Calculated properties

1. Ag2GeSiTe4 [C2]: r2SCAN (remark: doubtful: a label or description may not fit the structure that was computed) energy relative to the Fmm2 order 33.40 meV/atom
2. Cu2CdSnS2Se2 [Pc]: HSE06 energy relative to the Fmm2 order -2.431 meV/atom
3. Cu2HgGeSe2Te2 [C2]: LDA (remark: doubtful: it includes the strain energy of another functional's geometry) energy relative to the Fmm2 order -1.223 meV/atom
4. Ag2ZnSiS2Te2 [C2]: r2SCAN energy relative to the Fmm2 order -6.892 meV/atom